DFT results

Within r2SCAN+D3(BJ)-ATM, Mo substituting for Bi (6-fold site) in BiNbO4 [P-1] (1 in 4) is found to have a substitution energy E_sub of -0.1 eV.

Within DFT-PBEsol, Si substituting for Ge (site 1 of 3) in Ba2MgAu3Ge4 [P-4m2] (1 in 16) is found to have a substitution energy E_sub of 0.1 eV.

Within r2SCAN+rVV10, nickel on the copper site (NiCu) in intermetallic Rh4CuAl3 [Pmmm] (site fraction 1/4) is found to have a substitution energy E_sub of 0.3 eV.

Antimony on the vanadium site (Sb_{V}) in MgVO3 (magnesium vanadium oxide) [Cmcm] (site fraction 1/6) was studied in DFT-PBEsol, where its substitution energy E_sub equals 4.6 eV.

Within DFT-HSE06, Te substituting for Se (site 6 of 6) in TiMo2Se6 [P3m1] (1 in 24) (remark: doubtful: it includes the strain energy of another functional's geometry) is found to have a substitution energy E_sub of 0.6 eV.

Silver on the palladium site (AgPd) in SrMgPdGe2 (strontium magnesium palladium germanide) [I-4m2] (site fraction 1/5) was studied in DFT-PBEsol, where its substitution energy E_sub equals 0.6 eV.

In substituting for Al in Ta2AuAl [P4/mmm] (1 in 8) was studied in DFT-r2SCAN, where its substitution energy E_sub equals 1.4 eV.

Cd substituting for Bi (site 1 of 2) in MnBi2GeS6 [R3] (1 in 6) was studied in r2SCAN+rVV10 (remark: not the ground state; doubtful: it includes the strain energy of another functional's geometry), where its substitution energy E_sub equals -0.2 eV.

Chromium on the copper site (CrCu) (next to 4 Al and 4 Cu) in beta1-AlCu3 (site fraction 1/24) was studied in DFT-PBEsol, where its substitution energy E_sub equals 1.3 eV.

Within MACE-MPA-0 (machine-learned potential), germanium on the gallium site (GeGa) (site 2 of 3) in ordered In0.25Ga0.75Sb [Pm] (site fraction 1/12) is found to have a substitution energy E_sub of 0.8 eV.

Sodium on the copper site (NaCu) in 2H-CuYO2 [P63/mmc] (site fraction 1/8) was studied in DFT-HSE06 (remark: doubtful: it includes the strain energy of another functional's geometry), where its substitution energy E_sub equals -0.8 eV.

Lead on the indium site (PbIn) (6-fold site) in In2BiSe4 (indium bismuth selenide) [Imma] (site fraction 1/8) was studied in r2SCAN+rVV10+SOC (remark: doubtful: it includes the strain energy of another functional's geometry), where its substitution energy E_sub equals 0.0 eV.

Phosphorus on the antimony site (PSb) (site 1 of 3) in ordered In0.875Al0.125As0.625Sb0.375 [Pm] (site fraction 1/6) was studied in PET-MAD-S 1.6 (machine-learned potential), where its substitution energy E_sub equals -0.2 eV.

Within SevenNet-l3i5 (machine-learned potential), Mg substituting for Ag in NbAgIn2 [P4/mmm] (1 in 8) is found to have a substitution energy E_sub of -0.4 eV.

Within DFT-HSE06, O substituting for N in MgLa4N [P-1] (1 in 6) (remark: doubtful: it includes the strain energy of another functional's geometry) is found to have a substitution energy E_sub of -2.8 eV.

Within DFT-PBEsol, molybdenum on the yttrium site (MoY) in M-TaYO4 [C2/c] (site fraction 1/8) is found to have a substitution energy E_sub of 7.6 eV.

Within DFT-r2SCAN, chlorine on the bromine site (ClBr) (site 2 of 2) in Tl2InBiBr6 (thallium indium bismuth bromide) [R3] (site fraction 1/18) is found to have a substitution energy E_sub of -0.3 eV.

Silicon on the aluminum site (SiAl) (next to 8 Al, 1 Mo, 1 Ti and 2 W) in intermetallic TiWMoAl9 [Fmm2] (site fraction 1/27) was studied in DFT-r2SCAN, where its substitution energy E_sub equals 0.7 eV.

Lutetium on the yttrium site (LuY) in MgYPt2P2 (magnesium yttrium platinum phosphide) [P63/mmc] (site fraction 1/6) was studied in r2SCAN+SOC, where its substitution energy E_sub equals 0.4 eV.

Niobium on the zirconium site (NbZr) in intermetallic Hf2Zr2Al3 [P6/mmm] (site fraction 1/12) was studied in DFT-PBEsol, where its substitution energy E_sub equals 0.7 eV.

Within vdW-DF2, phosphorus on the selenium site (PSe) (site 3 of 3) in Sb4Se3 [C2/m] (site fraction 1/18) (remark: doubtful: it includes the strain energy of another functional's geometry) is found to have a substitution energy E_sub of 1.0 eV.

Within BLYP, Os substituting for Fe (6-fold site) in Fe3O4 [I41/amd] (1 in 12) (remark: doubtful: it includes the strain energy of another functional's geometry) is found to have a substitution energy E_sub of 1.1 eV.

Within DFT-PBEsol, silicon on the phosphorus site (SiP) (site 5 of 5) in ordered Ga0.625Al0.375P0.625As0.375 [Pm] (site fraction 1/10) is found to have a substitution energy E_sub of 1.2 eV.

Tin on the germanium site (SnGe) (site 3 of 6) in Ge6Si3C [Cm] (site fraction 1/18) was studied in DFT-HSE06, where its substitution energy E_sub equals 0.7 eV.